When MnLa₂C₂ (space group C2/m, no. 12) is calculated with r2SCAN, the shear modulus μ is 36.9 GPa, the Young's modulus (Y) is 95.6 GPa, the Poisson's ratio (μ) is 0.30, the ρ_calc is 6.50 g/cc, the modulus of hydrostatic compression is 76.9 GPa and the universal elastic anisotropy index is 0.81.